Simulation summary

Fe2Co3Pt2Ni (Amm2) | PBEsol+DMFT | largest long-lived d-shell local moment in the paramagnetic state: 2.405 μ_B | largest equal-time local magnetic moment of any d shell: 2.672 μ_B
V5RhGa2 (P-4m2) | MACE-MPA-0 (machine-learned potential) | formation energy per atom: -0.29 eV/atom
Al6N3P2As (Pmm2), P = 16 GPa | rMS-RPBEl | density of states within about 0.4 eV of the Fermi energy: 0.103 states/eV per atom
AgLi2AcBi2 (P-3m1) | TASK (remark: doubtful) | me*: 0.31 m0
monoclinic BaBiO3 (C2/m), +1.5% strain applied along the [001] axis | PET-OMat-S (machine-learned potential) | ΔE vs. the undeformed cell: 1.571 meV atom⁻¹ | applied uniaxial stress (σ > 0 for tension): 2.017 GPa
W3Se4 (P6_3/m) | r²SCAN (remark: doubtful: the average over energy may be far from the value at the Fermi level itself, and can even change the other way) | density of states within about 0.4 eV of the Fermi energy: 0.511 states/eV per atom
Bi2S2Se (R-3m) | r2SCAN+D3(BJ) (remark: without LO-TO splitting) | highest phonon wavenumber at q = 0 (without LO–TO splitting): 261 cm^-1
BaAs (P6_3/mmc) | r²SCAN | density of states within about 0.2 eV of the Fermi energy: 0.643 states/eV per atom | average Fermi velocity: 3.253 10⁵ m/s